DFT results

Crystal & Space group & Functional & Remark & YOF–YSeF mixing energy (P4/nmm endmembers as reference) [meV/atom] \\
\hline
Y4Se3OF4 & I4mm & r²SCAN & doubtful: the cell and its end members may not have kept one structure & 114.5 \\